DFT results

compound, symmetry, case, functional, result
monoclinic Ac2CoO6Pb, P21/c, -, HSE06, calculated smallest direct gap 2.16 eV; calculated band gap with SOC 2.17 eV
monoclinic Br6CeSb, C2/m, -, r²SCAN+rVV10, saturation magnetisation μ_0M_s 0.042 T
monoclinic AgPd4Sn, C2/m, -, r2SCAN, G 39.8 GPa; Young's modulus 110 GPa; ν 0.38; mass per unit volume 11.3 g/cm3; K 154 GPa; Ranganathan–Ostoja-Starzewski anisotropy index 1.6
ScNiIrSi3, I4/mmm, -, r2SCAN, abs(C_Q) for Ni 14.1 MHz; max. NQR freq. (Ni) 7.06 MHz
tetragonal B2Ru5SiTi2, P4/mbm, -, r2SCAN, imaginary dielectric function ε_2 (interband only) at 0.5 eV 46; imaginary dielectric function ε_2 (interband only) at 0.75 eV 22; imaginary dielectric function ε_2 (interband only) at 1 eV 17; imaginary dielectric function ε_2 (interband only) at 1.25 eV 13; imaginary dielectric function ε_2 (interband only) at 1.5 eV 18; imaginary dielectric function ε_2 (interband only) at 2 eV 28
monoclinic I6Sc2Tl, C2/m, -, r²SCAN+rVV10, mean net atomic charge of Tl from Bader analysis 0.62 e; mean net atomic charge of Sc from Bader analysis 1.67 e; mean net atomic charge of I from Bader analysis -0.66 e
rhombohedral Pd3Zn4, R-3m, -, r2SCAN, imaginary dielectric function ε_2 (interband only) at 3 eV 7.5; imaginary dielectric function ε_2 (interband only) at 5 eV 4.7
Ba2CaAu4Ge3, P-4m2, -, r2SCAN, optical reflectivity R at 450 nm 53 %; optical reflectivity R at 550 nm 55 %; optical reflectivity R at 633 nm 53 %; optical reflectivity R at 650 nm 52 %
cubic FeGeRhRu, F-43m, 99Ru Mössbauer spectrum, r2SCAN, isomer shift at Ru nuclei with respect to a metallic Ru absorber -0.55 mm/s; quadrupolar coupling constant at the Ru nucleus 0.00 mm/s
orthorhombic Fr2LiS4Ta, Fddd, -, r²SCAN+rVV10, calculated smallest direct gap 3.05 eV; calculated band gap with SOC 3.02 eV; calculated direct band gap with SOC 3.04 eV
CV2Zn MAX phase, -, -, r2SCAN, imaginary dielectric function ε_2 (interband only) at 0.5 eV 79; imaginary dielectric function ε_2 (interband only) at 0.75 eV 51; imaginary dielectric function ε_2 (interband only) at 1 eV 38; imaginary dielectric function ε_2 (interband only) at 1.25 eV 29; imaginary dielectric function ε_2 (interband only) at 1.5 eV 25; imaginary dielectric function ε_2 (interband only) at 2 eV 20
YScPd2Ga2, P-3m1, -, r2SCAN, Pd-site V_zz 13.1 ×10²¹ V/m²; η_Q(Pd) 0.00; abs(C_Q) for Pd 210 MHz; max. NQR freq. (Pd) 62.9 MHz; Ga-site V_zz 13.5 ×10²¹ V/m²; η_Q(Ga) 0.00